DFT results

Compound & Space group & Theory & Result \\
\hline
HfCa$_4$N$_4$ & P-1, no. 2 & TASK & calculated E$_g$^dir − E$_g$ (TASK) 0.08 eV \\
Au$_2$SiF$_8$ & P-1, no. 2 & r2SCAN+rVV10 & maximum directional lattice thermal conductivity at 300 K from the Boltzmann transport equation with r2SCAN 3.89 W/m·K \\
Sc$_2$AsS & I4$_1$/amd, no. 141 & r²SCAN & ΔH$_f$ -1.88 eV per atom \\
Nb$_4$BaO$_6$ & P4/mmm, no. 123 & r²SCAN & λ⟨ω²⟩ (r2SCAN, with any SOC correction) 352 meV²; ω$_{log}$ (r2SCAN, with any SOC correction) 29.5 meV; μ₀H_c(0 K) 0 mT \\
Sr(N3)2 & Fddd & r2SCANh & electronic contribution to the dielectric constant 2.78; frequency of the lowest Γ-point optical mode 57 cm⁻¹; max. Gamma-point phonon frequency (incl. LO/TO splitting) 2281 cm⁻¹ \\
Cu4TeS3 & Pmn21 & r²SCAN & K$_0$ 80 GPa \\
MnMg$_2$SbO$_6$ & P1, no. 1 & r2SCAN+U & magnetic moment 0.00 μB/atom \\
HfSe$_3$ & P2$_1$/m, no. 11 & optB86b-vdW & volume per atom 23.4 Å³ per atom \\